First-principles data

Formula	Symmetry	Case	Method	Remark	Result
amorphous Ga2O3	-	O atom (bonded to 3 Ga; 3.68 Å from the defect) at interstitial H (charge +1; as a hydroxyl; nearest metals Ga at 2.3 Å, Ga at 2.4 Å, Ga at 2.4 Å, Ga at 2.5 Å and Ga at 2.9 Å)	HSE06 on r2SCAN geometries	such values missed their lab check; a learned potential made the glass	quadrupole coupling C_Q of ¹⁷O 5.36 MHz
diamond (Fd-3m) with Ga on 1.56% of the C sites (2.8×10²¹ cm⁻³)	-	periodic array of neutral dopants, at the undoped r2SCAN lattice, no spin-orbit coupling	LAK on r2SCAN geometries	not checked against measurements; its carriers are neither clearly free nor bound	shift of the conduction band edge on doping (aligned at the host's cores) 0.080 eV; spectral weight kept by the conduction band edge 92 %; share of the conduction band edge on Ga 2.5 %; spin splitting of the conduction band edge (minority minus majority) 0.004 eV
ZnGaInO4	P2/m, no. 10	Ga-site Ir, Ga and Zn ordered in rows, charge 0, spin 1, about Cs symmetry, nucleus: Ga with 5 O at 1.91 to 2.04 Å, 3.12 Å from the atom with the most spin	PBEsol on HSE06 geometries	-	quadrupole coupling eQVzz/h of ⁶⁹Ga 11.7 MHz; net spin on the atom (in its Voronoi cell) -0.002 electrons
Si2N2O	Cmc21	vanadium (V, which isn't a vacancy) on Si's site, charge -1, spin 1, about C1 symmetry, nucleus: Si with 1 O at 1.64 Å and 3 N at 1.67 to 1.74 Å, 3.0 Å from the atom with the most spin, mean of 2 alike	PBEsol on HSE06 geometries	-	net spin on the atom (in its Voronoi cell) 0.013 electrons
hafnon (HfSiO4)	-	Hf-site La next to Hf-site Ti, charge +1, spin 1, about C1 symmetry, nucleus: Hf with 8 O at 2.04 to 2.29 Å, 8.56 Å from the atom with the most spin	PBEsol on HSE06 geometries	-	net spin on the atom (in its Voronoi cell) -0.008 electrons
Br2-induced oxidation in water of the Ge–Si linkage in a GeH2(SiH3)–SiH3 cluster representing SiGe	-	oxidation by a one-step mechanism, 1 mol dm⁻³ etchant, 3 explicit water molecules added	ωB97M-V/C-PCM//B3LYP-D4	this method missed its lab check; ωB97M-V's barriers for Ge and SiGe are far above those from measured etch rates	Gibbs energy barrier at 25 °C (largest rise from the reactants or any minimum reached first) 111.9 kJ/mol; log10 of the Eyring rate per bond in s⁻¹ (25 °C, 1 mol/L of etchant) -6.8
reaction Ru(PhEt)(chd)(g) + 35/6 O3(g) → Ru(s) + C6H6(g) + 8 CO2(g) + 9/2 H2(g) + 3/2 H2O(g)	-	PhEt: ethylbenzene, chd: 1,3-cyclohexadiene	rev-vdW-DF2	this method missed its lab check, putting depositions too far uphill	electronic reaction energy -42.72 eV; reaction free energy with each gas at 1 bar (200 °C) -48.46 eV; reaction free energy with each gas at 1 bar (300 °C) -49.52 eV; reaction free energy with each gas at 1 bar (400 °C) -50.59 eV
pre-reactive complex for the oxidative addition reaction CoCl2 + CH3CH2I → Co(C2H5)Cl2I in the gas phase	-	quartet state	PBE0-D3(BJ)//ωB97X-D3(BJ)	not checked against measurements	enthalpy at 298 K relative to the separated reactants -69.6 kJ/mol
Al(CH3)2–H bond-breaking step AlH(CH3)2* → Al(CH3)2* + H* on Al-terminated Al3Ti(110) with 3.6 N(CH3)2 nm⁻² preadsorbed	-	lateral cell area: 1.4 nm²	RPBE//rev-vdW-DF2	the layer rearranges into a higher form than its reference, and a lower one may exist; any barrier to entering the layer is left out; only an estimate, as no saddle converged	energy of the transition state relative to the gas-phase reactant 0.04 eV
intermediate in the gas-phase ligand metathesis WOF4 + In(CH3)3 → WO(CH3)F3 + In(CH3)2F	-	S = 0, new bonds formed and old bonds not yet broken	ωB97M-V//ωB97X-D3(BJ)	not checked against measurements	enthalpy at 298 K relative to the separated reactants -37.3 kJ/mol
gaseous C(OH)	-	name: hydroxocarbon	binary-encounter-Bethe (BEB) theory on G0W0 levels//ωB97X-D3(BJ)	not checked against measurements	total electron-impact ionization cross section at 10 eV 0.111 Å²; total electron-impact ionization cross section at 12 eV 0.270 Å²; total electron-impact ionization cross section at 15 eV 0.595 Å²; total electron-impact ionization cross section at 20 eV 1.29 Å²; total electron-impact ionization cross section at 30 eV 2.44 Å²; total electron-impact ionization cross section at 50 eV 3.51 Å²
gaseous GaO	-	name: gallium monoxide	binary-encounter-Bethe (BEB) theory on G0W0 levels//ωB97X-D3(BJ)	not checked against measurements	electron energy at the peak of the ionization cross section 84 eV
elementary step MoCl5* + SiH3* → MoCl4* + SiH3Cl* on Si-terminated Mo5Si3(110)	-	-	harmonic transition-state theory on rev-vdW-DF2	this method missed its lab check on barriers; a much lower path may exist; only an estimate, as no saddle converged; further bonds break past the saddle	log10 of the forward rate constant in s⁻¹ (200 °C, per site at unit coverages) -11.5; log10 of the forward rate constant in s⁻¹ (300 °C, per site at unit coverages) -7.0; log10 of the forward rate constant in s⁻¹ (400 °C, per site at unit coverages) -3.8
polar orthorhombic (Pca21) HfO2 with Sr on 3.12% of the cation sites and Ta on 6.25% of the cation sites	-	stress-free, one quasi-random Hf29Ta2SrO64 cell, uniform polarization reversal with the polar and spacer layers swapping roles	DFT-PBEsol	not checked against measurements	energy of the reversed state relative to the start, with the dopants left in place -0.2 meV per formula unit; spontaneous polarization (half the charge switched along c) 54.1 μC/cm²
otherwise adsorbate-free InN(10-10) surface	-	reaction NH3(g) + H* → NH2* + H2(g) (exchange with a surface group; the molecule's H atom bonds to the surface group's H atom, and the rest of the molecule stays on the surface) at a surface In atom, lateral cell area of 1.61 nm²	r2SCAN+rVV10	-	H-H distance at the transition state (a bond that the reaction forms) 0.77 Å; N-H distance at the transition state (a bond that the reaction breaks) 2.19 Å; In-H distance at the transition state (a bond that the reaction breaks) 2.34 Å; lower bound on the transition state's imaginary frequency 169 cm-1
the gas-phase oxidative addition Pt(CH3)2(cod) + PH3 → PtH(CH3)2(PH2)(cod)	-	cod: 1,5-cyclooctadiene	ωB97M-V//ωB97X-D3(BJ)	this method missed its lab check on activation energies	activation enthalpy at 298 K (from separated reactants, singlet path) 88.8 kJ/mol
the aqueous cleavage of the Ge-O bond of Ge(OH)F2-OSiH3 (a cluster model of SiGe's oxide) by HF with H3O⁺	-	3 further explicit waters, etchant at 1 mol/L, its parts already together, associative path	ωB97M-V/SMD//B3LYP-D4	this method missed its lab check	electronic energy of the reactant complex relative to the separated reactants -36.6 kJ/mol; electronic energy of the first transition state relative to the separated reactants (Ge-F forms and H transfer) -34.8 kJ/mol; electronic energy of the first intermediate relative to the separated reactants (adduct) -83.2 kJ/mol; electronic energy of the second transition state relative to the separated reactants (Ge-O forms and H transfer) -54.9 kJ/mol; electronic energy of the second intermediate relative to the separated reactants (adduct) -104.6 kJ/mol; electronic energy of the third transition state relative to the separated reactants (2 H transfers) -80.9 kJ/mol
Br-terminated Si(100)-(2×1), one Br per dimer atom, after substituting F for 1.7 Br per nm²	-	A = 1.18 nm² per surface cell	r2SCAN+rVV10	-	mean Bader charge before the modification (surface Si bonded to 1 F of the added atoms) 0.64 e; mean Bader charge after the modification (surface Si bonded to 1 F of the added atoms) 0.91 e; mean length of the intact back bonds to Si before the modification (surface Si bonded to 1 F of the added atoms) 2.375 Å; mean length of the intact back bonds to Si after the modification (surface Si bonded to 1 F of the added atoms) 2.373 Å
α-cristobalite SiO2(101) slab bearing 4.9 single silanols (≡Si-OH) per square nanometer of surface	-	band of the Si-O stretch of O bonded to Hf and Si (mixed with the Hf-O stretch of O bonded to Hf and Si; one mode per cell) at the reacting site after the step O-Hf(OMe)3* + H2S → O-Hf(OMe)2(SH)* + MeOH (earlier: Hf(OMe)4 monomer binds at O-H and loses OMe as MeOH), A_cell = 1.6 nm²	DFT-PBEsol	not checked against measurements; the product may have lower forms	infrared intensity (per cell, field normal to the surface) 300 km/mol
SiFI3 adsorbed on the TiSi2 (131) facet terminated by silicon and titanium (C54 structure, a axis shortest, c axis longest)	-	-	detailed balance with unit sticking on optB88-vdW//rev-vdW-DF2	the same calculation in rev-vdW-DF2 missed its lab check on binding energies; an adsorbate has partly split; close to its periodic image, so may depend on the cell's size; some starts fell apart, so it may be short-lived	log10 of the desorption rate constant in s⁻¹ (200 °C) -11.3; log10 of the desorption rate constant in s⁻¹ (300 °C) -6.5; log10 of the desorption rate constant in s⁻¹ (400 °C) -3.1
aqueous cleavage of the Si-O bond of Si(OH)2-O in the ring Si(OH)2O(SiH2O) (a cluster model of strained SiO2) by two HF	-	associative reaction path, 1 M etchant as a preformed complex, 3 added explicit waters	r2SCAN-D4/SMD//B3LYP-D4	this method missed its lab check; the change with temperature is unreliable	log10 of the Eyring rate per bond in s⁻¹ (80 °C, 1 mol/L of preassociated etchant) 7.6
one HF molecule on free-standing monolayer h-BN with a triangular 16-atom hole (ten B and six N) whose 12 rim atoms are replaced by O	-	after relaxation the defect differs on its two sides, one called upper	rev-vdW-DF2 on r2SCAN+rVV10 geometries	r2SCAN+rVV10 missed its lab check on the few such cases measured; partly strain, at r2SCAN+rVV10's lattice constant; only a gas that has settled in a well meets a barrier	energy relative to the free gas (at the transition state for passing through) -0.265 eV
gaseous SeH(OSiMe3)	-	name: hydrido(trimethylsiloxo)selenium	binary-encounter-Bethe (BEB) theory on Hartree-Fock orbitals with an ωB97M-V threshold	not checked against measurements	total electron-impact ionization cross section at 10 eV 0.259 Å²; total electron-impact ionization cross section at 12 eV 0.781 Å²; total electron-impact ionization cross section at 15 eV 2.21 Å²; total electron-impact ionization cross section at 20 eV 6.15 Å²; total electron-impact ionization cross section at 30 eV 11.7 Å²; total electron-impact ionization cross section at 50 eV 16.3 Å²
aqueous conversion of [Sn(C3H4N2)2(H2O)2]²⁺ (distorted seesaw, singlet, ligand bound by 2 ring N, protonated at ring N ×2) to [Sn(C3H4N2)2(H2O)]²⁺ (trigonal pyramidal, singlet, ligand bound by 2 ring N, protonated at ring N ×2)	-	balanced by liquid water; ligand, in any protonation state: imidazole	LC-ωPBE-D3(BJ)/SMD//B3LYP-D4 with no outer waters	not checked against measurements	standard Gibbs energy change at 25 °C 2.7 kJ/mol
monoclinic ZrO2	P21/c	Ca on Zr's site next to Cl on O's site, charge 0, spin 1/2, on the O site with 3 Zr at a mean 2.09 Å, about C1 symmetry, nucleus: Zr with 7 O at 2.06 to 2.24 Å, 2.22 Å from the atom with the most spin	DD-PBE0 on HSE06 geometries	this charge is never the stable one; the isotropic part is numerically unsure by about 3 MHz; the isotropic part lacks core polarization	isotropic ⁹¹Zr hyperfine coupling a 7.97 MHz
Ga-Zn-O in the amorphous phase (Ga:Zn at. ratio 1:1)	-	Ga atom (bonded to 4 O; 3.83 Å from the defect) at an O vacancy (charge +2; the missing O was bonded to 1 Ga and 3 Zn; nearest metals Ga at 2.2 Å, Zn at 2.7 Å, Zn at 2.8 Å, Zn at 2.8 Å and Zn at 3.1 Å)	LAK on r2SCAN geometries	such values missed their lab check; a learned potential made the glass; includes a lasting rearrangement of the glass	quadrupole coupling C_Q of ⁷¹Ga 18.7 MHz
reaction Al(CH3)3* → Al(CH3)2* + CH3* on Al-terminated γ-TiAl(110) precovered with 4.4 N(CH3)2 per nm²	-	lateral cell area: 1.37 nm²	optB88-vdW//rev-vdW-DF2	this method puts whole depositions too far uphill; an adsorbed state may be short-lived; it may split as it lands; the layer rearranges into a higher form than its reference, and a lower one may exist	reaction energy (each species adsorbed separately) 0.05 eV
TiN(111), with a full layer of O in the places of the next N, and H on one O in three	-	C atom (in C11H24HfN3, which has no bond to the surface; bonded to H, 2 C and Hf; one of 5 alike) of reacted HfCp(NMe2)3 (turned into C11H24HfN3 (with H from the slab, with no bond to the surface)), coverage 0.62 per nm²	RPBE ΔSCF on r2SCAN+rVV10 geometries	not checked against measurements; an idealized termination; other products may be lower; the hole is probably overscreened in this small cell; a charge-transfer final state, so the main line may lie higher	core-level C 1s binding-energy shift (relative to C bonded to H, 2 C and Hf in gaseous HfCp(NMe2)3, after adding the adsorbate-free surface's work function) -0.70 eV
α-Al2O3	-	O-site C next to Al-site Zr, lowest-energy structure taken separately for each charge	DD-r2SCAN	the supercell may bias an open shell's anisotropy; not checked against measurements	slope of the formation energy with tensile biaxial strain in the (001) plane (charge 0) -461 meV/%; slope of the formation energy with tensile strain under uniaxial stress along [100] (charge 0, minimum over orientations) -173 meV/%; slope of the formation energy with tensile strain under uniaxial stress along [100] (charge 0, maximum over orientations) -153 meV/%
amorphous In-Zn oxide (In:Zn = 2:1)	-	O atom (bonded to 2 In and 2 Zn; 3.44 Å from the defect) at interstitial H (charge -1; as H on metal; nearest metals In at 1.8 Å, In at 1.9 Å, Zn at 2.6 Å, In at 3.2 Å and Zn at 3.5 Å)	DFT (r2SCAN)	such values missed their lab check; a learned potential made the glass; usually not the lowest form at this charge	quadrupole coupling C_Q of ¹⁷O -1.50 MHz; field-gradient asymmetry η 0.69
Si0.5Ge0.5(100)-(2×1), with one H on each dimer atom	-	C atom (in C2H6In; bonded to 3 H and In; one of 2 alike) of the adsorbed product of the step Si-H* + InMe3 → Si-InMe2* + CH4, coverage 0.82 per nm²	HSE06 ΔSCF on r2SCAN+rVV10 geometries	its lab check passed, but had no case like this; one random arrangement of the alloy; the product may have lower forms	core-level C 1s binding energy (from the vacuum level of the adsorbate-free surface, calibrated to one measured line) 288.17 eV
tetragonal TiSrO3	-	Ti-site Tc, charge +1, spin 1, about C1 symmetry, nucleus: Tc with 6 O at 1.89 to 2.01 Å, part of the defect and with the most spin	r2SCAN on HSE06 geometries	transition-metal guests' couplings missed their lab check; some of the distortion may be the host's own; the orbital term is left out, and may be large	isotropic ⁹⁹Tc hyperfine coupling a -309 MHz; axial ⁹⁹Tc hyperfine coupling b (A∥ = a + 2b) 57.8 MHz